We ran r2SCAN+rVV10 on the band of the antisymmetric deformation of SiH3 bonded to Ge (2 modes per cell) at the reacting site before the step SiH3* → SiH* + H2(g) (at two bonded surface atoms (Ge-SiH3 and Ge-H)) on otherwise H-saturated Ge(110) surface (1.4 nm² supercell) (remark: not checked against measurements; this method's intensities are noisy on Si and Ge, and weak ones by twofold or more) and found that its infrared intensity (per cell, field normal to the surface) is 5.2 km/mol. We ran DFT (PBEsol) on the band of the Hf-N stretch of N bonded to two C and Hf (mixed with the rock of CH3 bonded to C; skeletal bend at N bonded to two C and Hf; 2 modes per cell) at the reacting site after the step Si-H* + Hf(NEtMe)4 → Si-Hf(NEtMe)3* + HNEtMe on hydrogen-terminated silicon (111) with one hydrogen atom on every surface atom (1.2 nm² supercell) (remark: not checked against measurements; the product may have lower forms) and found that its infrared intensity (per cell, field normal to the surface) is 0.0 km/mol. We ran rev-vdW-DF2 on the band of the torsion of CH3 bonded to N (3 modes per cell) at the reacting site before the step O-Hf(C5H5)(NMe2)2* → O-HfH(C5H5)(NMe2)* + MeN=CH2 (earlier: HfCp(NMe2)3 binds at O-H and loses NMe2 as HNMe2) on alpha-cristobalite SiO2 (101) surface carrying 4.9 × 10¹⁴ single silanols/cm² (1.6 nm² supercell) (remark: not checked against measurements; less sure, as it couples to atoms that were held) and found that its infrared intensity (per cell, field normal to the surface) is 8.4 km/mol. We ran r2SCAN+rVV10 on the band of the antisymmetric N-H stretch of hydrogen-bonded NH2 bonded to Si (one mode per cell) on amorphous Si3N4 at surface coverages of 4.3 nm⁻² for NH2 and 4.3 nm⁻² for NH (1.2 nm² supercell) (remark: not checked against measurements; one small patch, and a learned potential made the glass) and found that its infrared intensity (per cell, field normal to the surface) is 0.9 km/mol. When the band of the symmetric C-H stretch of CH3 bonded to Si (2 modes per cell) at the reacting site after the step O-H* + SiMe2(NMe2)2 → O-SiMe2(NMe2)* + HNMe2 on hydroxylated α-Al2O3(0001), with 15.3 bridging OH per nm² (1.4 nm² cell) is calculated with DFT (PBEsol) (remark: not checked against measurements; the product may have lower forms; rough, from few k-points), the infrared intensity (per cell, summed over both in-plane directions) is 10 km/mol.